Calculated properties

With LAK, we obtain for the (100) surface of Al5As2Sb3 (space group I-4m2, No. 119) (6.3 Å thick film) an electron affinity of 4.9 eV.